{"compound": "RbMnPuS3 (rubidium manganese plutonium sulfide)", "space_group": "Cmcm, No. 63", "method": "r²SCAN+rVV10", "theoretical fundamental gap including spin–orbit effects [eV]": 0.31}
{"compound": "Fr2NaFeF6 (francium sodium iron fluoride)", "space_group": "Fm-3m, No. 225", "method": "r²SCAN + SOC", "Fe orbital moment for magnetization along the c axis [μ_B]": 0.014, "μ_orb of Fe (spins ∥ a) [μ_B]": 0.014}
{"compound": "Al2 Ir2 Rh1 Sn1 Y3", "space_group": "Amm2, No. 38", "method": "r2SCAN meta-GGA", "quadrupole asymmetry parameter for rhodium": 0.60, "zz component of the Ir electric-field-gradient tensor in its principal axis system [×10²¹ V/m²]": 31.3, "quadrupole asymmetry parameter for iridium": 0.21, "Ir quadrupolar coupling constant C_Q (absolute value) [MHz]": 618, "position of the highest-frequency peak in the iridium NQR spectrum [MHz]": 311}
{"compound": "Au2 Rb1 Sb1 Se4", "space_group": "I222, No. 23", "system": "197Au Mössbauer spectrum", "method": "r²SCAN+rVV10", "Au Mössbauer ΔE_Q [mm/s]": -4.52, "zz component of the Au electric-field-gradient tensor in its principal axis system [×10²¹ V/m²]": -42.3, "quadrupole asymmetry parameter for gold": 0.23}
{"compound": "NaInTe (sodium indium telluride)", "space_group": "Cmcm, No. 63", "method": "r²SCAN shifted to the HSE06 gap + SOC", "direct absorption onset at α = 10 μm⁻¹ [eV]": 1.05, "direct-transition absorption coefficient α(589 nm) [per μm]": 11}
{"compound": "CuSc7Cl12", "space_group": "R-3", "method": "HSE06 hybrid DFT", "theoretical band-gap energy [eV]": 0.14}
{"compound": "glassy nickel-iridium-silicon (67 at.% Ni, 14 at.% Ir and 19 at.% Si)", "method": "r2SCAN meta-GGA", "remark": "a learned potential made the glass", "Young modulus [GPa]": 130.171}
{"compound": "La-Rh-Ir compound La2RhIr3", "space_group": "R-3m, No. 166", "system": "193Ir Mössbauer spectrum", "method": "r2SCAN meta-GGA", "Ir Mössbauer ΔE_Q [mm/s]": -3.88, "zz component of the Ir electric-field-gradient tensor in its principal axis system [×10²¹ V/m²]": -25.1, "quadrupole asymmetry parameter for iridium": 0.13}
{"compound": "Cr-Mn-Co compound CrMn2Co3", "space_group": "Cmmm, No. 65", "method": "r²SCAN + SOC", "magnetocrystalline anisotropy energy per unit volume [MJ/m³]": 0.084, "magnetic anisotropy ΔE [meV per magnetic atom]": 0.0061, "anisotropy field B_a [T]": 0.11, "dimensionless magnetic hardness (κ)": 0.17, "upper bound on (BH)_max [kJ/m³]": 159}
{"compound": "elpasolite K2NaScF6", "system": "electrons", "method": "HSE06 + SOC", "(PF/τ)_max (600 K) [×10¹⁰ W/(m K² s)]": 8.9, "(PF/τ)_max (900 K) [×10¹⁰ W/(m K² s)]": 14}
{"compound": "Sr-Ir-Sn compound SrIr2Sn2", "space_group": "I4/mmm, No. 139", "method": "r2SCAN meta-GGA", "Ir quadrupolar coupling constant C_Q (absolute value) [MHz]": 18.8, "position of the highest-frequency peak in the iridium NQR spectrum [MHz]": 9.42}
{"compound": "CuPN2", "space_group": "I-42d", "system": "O on N's site, in equilibrium with the phases into which the crystal would decompose", "method": "r²SCAN with HSE06 band edges", "defect formation energy ΔH_D,q (q = +1, E_F = E_V) [eV]": 0.37}
{"compound": "Ba2 Sb2 Te1", "space_group": "I4/mmm, No. 139", "method": "r²SCAN+rVV10", "T_vis of a 10 nm film [%]": 65}
{"compound": "Sr2AgF6 (strontium silver fluoride)", "space_group": "P-1, No. 2", "method": "r2SCAN meta-GGA", "hole mass 22° off the a-axis [m₀]": 12, "effective mass of holes at 17° to the b-axis [m₀]": 38}
{"compound": "KLuFeS3", "space_group": "Cm", "method": "HSE06 hybrid DFT", "theoretical band-gap energy [eV]": 1.85}
{"compound": "Ti-Mn-Al compound Ti3Mn8Al", "space_group": "P3m1, No. 156", "method": "r2SCAN meta-GGA", "energy above the hull (EAH) [meV atom⁻¹]": 35}
{"compound": "a-Al0.8Si0.2O0.36N0.83/InAlAs2 insulator-semiconductor interface", "method": "r²SCAN with hybrid band edges", "remark": "a learned potential made the glass; this method failed its lab check", "ΔE_c (barrier for electrons) [eV]": 1.685}
{"compound": "Ag1 As1 Ca1 O4", "space_group": "Cmcm, No. 63", "method": "GW (G₀W₀@r²SCAN)", "theoretical minimum direct band gap [eV]": 5.10, "theoretical fundamental gap including spin–orbit effects [eV]": 4.09, "theoretical minimum vertical band gap in the presence of SOC [eV]": 4.98}
{"compound": "MoP(0001)/trigonal SiO2(10-10) junction", "method": "r²SCAN+rVV10", "interface dipole potential step ΔV [eV]": -0.23}
{"compound": "SmVO3 (samarium vanadium oxide)", "space_group": "P21/c, No. 14", "method": "r²SCAN+U", "stiffness coefficient c46 [GPa]": 0.7}
{"compound": "Ti-Au-Zn compound Ti5AuZn6", "space_group": "Immm, No. 71", "system": "197Au Mössbauer spectrum", "method": "r2SCAN meta-GGA", "Au Mössbauer ΔE_Q [mm/s]": 1.39, "zz component of the Au electric-field-gradient tensor in its principal axis system [×10²¹ V/m²]": 12.8, "quadrupole asymmetry parameter for gold": 0.36}
{"compound": "antimony-selenium glass (8 at.% Sb and 92 at.% Se)", "method": "r2SCAN meta-GGA", "static dielectric constant ε_0": 9.721}
{"compound": "BaMgF4", "space_group": "Cmc21", "system": "Fe on Mg's site", "method": "r²SCAN with HSE06 band edges", "transition level ε(1−/3−) measured down from the CBM [eV]": 0.68}
{"compound": "bilayer with Bi2Te2S on top of MoSe2", "method": "HSE06 with a spin-orbit shift", "theoretical band gap of MoSe2 [eV]": 1.795, "theoretical band gap of Bi2Te2S [eV]": 0.576}
{"compound": "La3Au2Zn", "space_group": "Cmmm", "method": "r2SCAN meta-GGA", "zz component of the Au electric-field-gradient tensor in its principal axis system [×10²¹ V/m²]": -5.83, "quadrupole asymmetry parameter for gold": 0.57, "Au quadrupolar coupling constant C_Q (absolute value) [MHz]": 77.1, "position of the highest-frequency peak in the gold NQR spectrum [MHz]": 40.6}
{"compound": "CrFe2", "space_group": "P-3m1", "method": "r²SCAN + SOC", "magnetocrystalline anisotropy energy per unit volume [MJ/m³]": -0.0012, "magnetic anisotropy ΔE [meV per magnetic atom]": -0.0001}
{"compound": "Tl2BiAuCl6 (thallium bismuth gold chloride)", "space_group": "P1, No. 1", "method": "r²SCAN+rVV10", "zz component of the Au electric-field-gradient tensor in its principal axis system [×10²¹ V/m²]": -34.2, "quadrupole asymmetry parameter for gold": 0.20}
{"compound": "Sb2 Se3", "space_group": "C2/m, No. 12", "system": "Sn incorporated on the Sb sublattice (Sn_{Sb}), Wyck. 4i, x/a = 0.11, y/b = 0, z/c = 0.45", "method": "HSE06 hybrid DFT", "transition level ε(1+/1−) measured from the VBM [eV]": 0.18, "transition level ε(1+/1−) measured down from the CBM [eV]": 0.65}
{"compound": "ζ-Nb2O5", "system": "Mo incorporated on the Nb sublattice (Mo_{Nb}), defect formation energy minimized over growth conditions", "method": "r²SCAN with HSE06 band edges", "remark": "further charges may be stable", "defect formation energy ΔH_D,q (q = +1, E_F = E_V) [eV]": -2.52, "defect formation energy ΔH_D,q (q = 0, E_F = E_V) [eV]": 0.60, "defect formation energy ΔH_D,q (q = -1, E_F = E_V) [eV]": 4.14, "defect formation energy ΔH_D,q (q = -2, E_F = E_V) [eV]": 7.64}
{"compound": "TmPdIn", "space_group": "P-62m", "method": "r2SCAN meta-GGA", "energy of the lowest plasmon mode [eV]": 12.40}
{"compound": "Ni4IrPd", "space_group": "P4/mmm", "method": "r²SCAN + SOC", "magnetocrystalline anisotropy energy per unit volume [MJ/m³]": -4.66, "magnetic anisotropy ΔE [meV per magnetic atom]": -0.42}
{"compound": "Ba-Au compound Ba5Au", "space_group": "Cm, No. 8", "system": "197Au Mössbauer spectrum", "method": "r2SCAN meta-GGA", "Au Mössbauer ΔE_Q [mm/s]": 1.77, "zz component of the Au electric-field-gradient tensor in its principal axis system [×10²¹ V/m²]": 16.5, "quadrupole asymmetry parameter for gold": 0.27}